First-principles data

When orthorhombic CaBi₂SnO₈ (space group Cmmm) (at 600 K) is calculated with r²SCAN, the heat-carrier mean free path (median) is 23 nm, the median heat-carrier speed is 3.0 km s⁻¹ and the median τ of heat-carrying phonons is 7.7 ps.
We ran r²SCAN on RhAsP (space group P21/c) and found that its frequency of the strongest IR mode is 326 cm-1, its absolute infrared intensity of the most intense band is 409 km/mol, its total IR intensity is 1520 km/mol and its wavenumber of the highest-lying longitudinal polar phonon is 434 cm-1.
We ran r²SCAN on monoclinic La₂OS₂ (space group P2₁/c) (at 600 K) and found that its 50% thermal conductivity accumulation frequency is 43 cm-1 and its 90% thermal conductivity accumulation frequency is 124 cm-1.
When holes in BaSbSe2F (space group P-1) is calculated with HSE06 + SOC, the thermopower S with 1e+18 carriers/cm³ at 600 K is 741 μV/K, the thermopower S with 1e+19 carriers/cm³ at 600 K is 543 μV/K, the thermopower S with 1e+20 carriers/cm³ at 600 K is 344 μV/K and the thermopower S with 1e+21 carriers/cm³ at 600 K is 146 μV/K.
When rhombohedral Sr₅ZrTi₄O₁₅ (space group R3̄m) is calculated with r²SCAN (remark: has imaginary modes), the optical dielectric constant is 5.28, the optical index n is 2.30, the birefringence is 0.003, the reflectance in the transparent region below the gap is 0.155, the αel is 43.4 Å³ per formula unit and the wavenumber of the highest-lying longitudinal polar phonon is 838 cm-1.
When orthorhombic Rb₃Au₇ (space group Cmmm) is calculated with r²SCAN + SOC (remark: The undoped crystal's own electrons and holes change the coefficient by 10 μV/K or more up to 10²¹ per cm³ at 300 K, up to 10²¹ at 600 K and up to 10²¹ at 900 K, and the second set's often at heavier doping and lower temperature too. Those values, of which some even have their sign reversed, hang on the overlap, and on giving electrons and holes the same relaxation time. r2SCAN can close a real gap. HSE06 gives these bands no gap), the ni at room temperature is 8.2e+20 cm^-3, the ni at 600 K is 8.5e+20 cm^-3 and the ni at 900 K is 9.1e+20 cm^-3.
When rhombohedral NdAlO₃ (space group R3̄c) is calculated with r²SCAN (remark: without LO-TO splitting), the maximum zone-center phonon frequency (no LO-TO splitting) is 774 cm-1.
When rhombohedral RbZn₂(BO₃)Cl₂ (space group R32) is calculated with r²SCAN, the wavenumber of the highest-lying longitudinal polar phonon is 1322 cm-1.
We ran r²SCAN on chalcopyrite AgInS₂ (space group I4̄2d) (at 300 K) and found that its phononic part of the thermal conductivity for heat flow along the crystallographic a axis is 0.93 W m-1 K-1, its κL,b is 0.93 W m-1 K-1 and its c-axis lattice thermal conductivity is 0.99 W m-1 K-1.
When rhombohedral As₂Se₂S (space group R3m) is calculated with r²SCAN + SOC (remark: The undoped crystal's own electrons and holes change the coefficient by 10 μV/K or more up to 10¹⁸ per cm³ at 600 K and up to 10¹⁹ at 900 K, and the second set's often at heavier doping and lower temperature too. Those values hang on the gap, and on giving electrons and holes the same relaxation time. r2SCAN usually makes a gap too narrow. HSE06 gives these bands a gap of 0.97 eV), the intrinsic Seebeck coefficient at 600 K with DOS scattering is -512 μV/K and the intrinsic Seebeck coefficient at 900 K with DOS scattering is -331 μV/K.
We ran HSE06 + SOC on electrons in ScWN3 (space group P21/m) and found that its thermopower S with 1e+18 carriers/cm³ at 600 K is -565 μV/K, its thermopower S with 1e+19 carriers/cm³ at 600 K is -368 μV/K, its thermopower S with 1e+20 carriers/cm³ at 600 K is -189 μV/K and its thermopower S with 1e+21 carriers/cm³ at 600 K is -96 μV/K.
We ran r²SCAN on triclinic Ba₄Ti₁₁O₂₆ (space group P1) (remark: signs depend on the cell's orientation) and found that its piezoelectric strain coefficient d21 is -4.3 pC/N, its piezoelectric strain coefficient d22 is 3.3 pC/N, its piezoelectric strain coefficient d23 is -0.1 pC/N, its piezoelectric strain coefficient d24 is -7.0 pC/N, its piezoelectric strain coefficient d25 is -0.3 pC/N and its piezoelectric strain coefficient d26 is -0.2 pC/N.